Simulation summary

At the DD-PBE0 on r2SCAN+rVV10 geometries level, Ca4Sn3O10 in P21/c (remark: the Ruddlesden-Popper cell can't hold tilts that may lower it) shows a theoretical band-gap energy of 5.0 eV.
At the HSE06 on r2SCAN+rVV10 geometries level, rock-salt GaN doped with 8.33 at.% Gd (cation basis) (relaxed lattice parameters and positions (zero stress), one Ga44Gd4N48 SQS, no configurational averaging) (remark: this method missed its lab check; 4f levels left out) shows a theoretical band-gap energy (counting any defect levels) of 1.8 eV.